compound & case & theory & remark & result \\
\hline
HfO2:Ce (Pca2₁, Ce on 12.5% of cation sites) & (001)-oriented film, ε = -2% (biaxial), one Hf28Ce4O64 special quasirandom structure, monodomain, x1 along the long cell axis, x3 along P referenced to fluorite & r2SCAN+rVV10 & - & clamped-ion term e33^(0) 0.66 C m⁻²; e33 − e33^(0), with e33^(0) the clamped-ion term -1.59 C m⁻²; elastic constant C33 without internal-strain relaxation 458 GPa \\
wurtzite Zn0.67Mg0.33O with Ge on 4.17% of the cation sites and compensating vacancies on 4.17% of the cation sites & stress-free, one quasi-random Zn28Mg16Ge2O48 cell, single domain & r2SCAN+rVV10 & - & clamped-ion term e33^(0) -0.42 C m⁻²; e33 − e33^(0), with e33^(0) the clamped-ion term 2.02 C m⁻²; elastic constant C33 without internal-strain relaxation 286 GPa \\
wz-ZnS with a cation-site Mg concentration of 33.3% & zero stress, single Zn32Mg16S48 SQS, monodomain state & r2SCAN+rVV10 & - & clamped-ion term e33^(0) -0.60 C m⁻²; e33 − e33^(0), with e33^(0) the clamped-ion term 0.97 C m⁻²; elastic constant C33 without internal-strain relaxation 165 GPa \\
polar orthorhombic (Pca21) Hf0.5Zr0.5O2 with Ho on 12.5% of the cation sites and compensating vacancies on 3.12% of the O sites & stress-free, one quasi-random Hf14Zr14Ho4O62 cell, single domain, axis 1 the long one and 3 along the polarization as counted from fluorite & r2SCAN+rVV10 & functionals disagree widely & clamped-ion term e33^(0) 0.50 C m⁻²; e33 − e33^(0), with e33^(0) the clamped-ion term -1.24 C m⁻² \\